Calculated properties

## magnesium hafnate (MgHfO3) (R-3, No. 148)
r2SCAN0 results
calculated Eg^dir: 7.96 eV
D_calc: 7.36 g/cm3
energy relative to competing phases: 69 meV atom⁻¹